MACE-MPA-0 (machine-learned potential) gives Sn substituting for Ge in YFeGe (I4/mmm) (1 in 10) a substitution energy of 0.88 eV.
mBEEF predicts that Ta substituting for Ti in Ti2SiAs3 (P-4m2) (1 in 8) (remark: doubtful: it includes the strain energy of another functional's geometry) has a substitution energy of 0.66 eV.
r2SCAN gives Au-site Pt (Pt_{Au}) in Ba₂Au intermetallic (I4₁/amd) (sublattice concentration 1/8) a substitution energy of -0.52 eV.
PBEsol predicts that S-site I (I_{S}) (site 2 of 2) in magnesium zinc sulfide (MgZnS₂) (Pna2₁) (sublattice concentration 1/16) has a substitution energy of 2.62 eV.
HSE06 predicts that Cr substituting for Mo (site 2 of 3) in Nb9Mo7 (Pm-3m) (1 in 14) has a substitution energy of 1.57 eV.
PBEsol predicts that W substituting for Ta (site 3 of 3) in ZrTa5Al2C4 (P-3m1) (1 in 20) has a substitution energy of 1.73 eV.
PBEsol gives Si-site Al (Al_{Si}) (10-fold site) in yttrium silicide (Y₅Si₃) (Fmmm) (sublattice concentration 1/12) a substitution energy of 0.87 eV.
HSE06 gives Cd-site Bi (Bi_{Cd}) in B1 CdO (sublattice concentration 1/16) a substitution energy of 1.11 eV.
LDA predicts that Zn substituting for Al in Cu7Al (Fm-3m) (1 in 4) has a substitution energy of 0.52 eV.
r2SCAN predicts that Ta-site Zr (Zr_{Ta}) in sodium bismuth tantalum oxide (NaBi₂TaO₆) (R3) (sublattice concentration 1/4) has a substitution energy of 0.68 eV.
PBEsol predicts that Bi-site Te (Te_{Bi}) (site 1 of 2) in KNaMg₂Bi₂ intermetallic (P4mm) (sublattice concentration 1/8) has a substitution energy of -0.33 eV.
TM predicts that Ti substituting for Zr in Zr2Pd9Ge (P4/mmm) (1 in 4) (remark: doubtful: it includes the strain energy of another functional's geometry) has a substitution energy of 0.72 eV.
r2SCAN predicts that Mg-site Zn (Zn_{Mg}) (4-fold site) in beta′-Mg₉Si₅ (sublattice concentration 1/18) has a substitution energy of 0.31 eV.
PBEsol predicts that Pd-site Li (Li_{Pd}) in Zr₂PdAu₃ intermetallic (P4mm) (sublattice concentration 1/4) has a substitution energy of 1.28 eV.
HSE06 gives Ag-site Na (Na_{Ag}) in Ti₂Ag intermetallic (I4/mmm) (sublattice concentration 1/9) a substitution energy of 1.66 eV.
HSE06+D3(BJ) predicts that Cl-site Se (Se_{Cl}) (site 1 of 3) in Ru₂Cl₅Br (Amm2) (sublattice concentration 1/20) (remark: doubtful: it includes the strain energy of another functional's geometry) has a substitution energy of 0.97 eV.
HSE06 gives I-site Te (Te_{I}) in a sheet of RhClI₂ (sublattice concentration 1/16) a substitution energy of 0.66 eV.
PBEsol gives W-site Ag (Ag_{W}) in ω-WB₂ (sublattice concentration 1/16) a substitution energy of 3.69 eV.
BEEF-vdW gives Ag-site In (In_{Ag}) in AgCuAl₃ intermetallic (P-3m1) (sublattice concentration 1/8) (remark: doubtful: it includes the strain energy of another functional's geometry) a substitution energy of 1.27 eV.
OFR2 predicts that Ca-site W (W_{Ca}) in calcium gallium oxide (CaGa₄O₇) (C2/c) (sublattice concentration 1/4) (remark: doubtful: it includes the strain energy of another functional's geometry) has a substitution energy of 8.08 eV.
TM gives Pt substituting for Ni in Ir3Ni (P4/mmm) (1 in 8) (remark: doubtful: it includes the strain energy of another functional's geometry) a substitution energy of 0.33 eV.
r2SCAN predicts that Ti-site Hf (Hf_{Ti}) in TiTa₄Mo₅ intermetallic (P4/mmm) (sublattice concentration 1/4) has a substitution energy of 0.21 eV.
MACE-MPA-0 (machine-learned potential) predicts that Ag substituting for Ru in MgRu2Ge2 (I4/mmm) (1 in 10) has a substitution energy of 0.79 eV.
HSE06 predicts that Si-site Sb (Sb_{Si}) in Mo₄W₂C₅Si (P3m1) (sublattice concentration 1/4) has a substitution energy of 2.59 eV.